## TaPt12In3 (space group P4/mmm), Ge substituting for In (site 1 of 2), 1 in 6
BEEF-vdW results
remark: doubtful: it includes the strain energy of another functional's geometry
substitutional energy: 0.46 eV

## FeSn2 (space group Fmmm), yttrium replacing tin (site 1 of 2), 1 in 24
SevenNet-0 (machine-learned potential) results
substitutional energy: -1.71 eV

## Co2ZrSi2 (space group I4/mmm), molybdenum replacing cobalt, 1 in 10
SOGGA results
substitutional energy: 2.16 eV

## kesterite Cu2ZnGeS4 (space group I-4), beryllium replacing zinc, 1 in 4
HSE06 hybrid DFT results
remark: doubtful: it includes the strain energy of another functional's geometry
substitutional energy: -0.32 eV

## TiTaCo3Cu (space group R3m), zirconium replacing titanium, 1 in 4
r2SCAN meta-GGA results
substitutional energy: 0.07 eV

## Pt2PdZn4 (space group I4/mmm), cadmium replacing zinc, 1 in 16
HSE06 hybrid DFT results
substitutional energy: 0.51 eV

## Sc3SiTe2 (space group C2/m), phosphorus replacing tellurium (site 2 of 3), 1 in 12
MACE-MPA-0 (machine-learned potential) results
substitutional energy: -0.02 eV

## Sc7GaN8 (space group C2/m), carbon replacing nitrogen (site 2 of 4), 1 in 24
r2SCAN meta-GGA results
substitutional energy: 4.11 eV

## Ca3GaO (space group Pm-3m), Cd substituting for Ga, 1 in 8
r2SCAN meta-GGA results
remark: doubtful
substitutional energy: 0.76 eV

## pyrochlore In2Si2O7, gallium replacing indium, 1 in 8
DFT (PBEsol) results
substitutional energy: -0.42 eV

## Au2CuSn (space group R3m), platinum replacing gold (10-fold site), 1 in 16
r2SCAN+SOC results
remark: doubtful: it includes the strain energy of another functional's geometry
substitutional energy: -0.50 eV

## InAl2P3 (space group Cc), sulfur replacing phosphorus (site 3 of 3), 1 in 24
AM05 results
remark: doubtful: it includes the strain energy of another functional's geometry
substitutional energy: 0.31 eV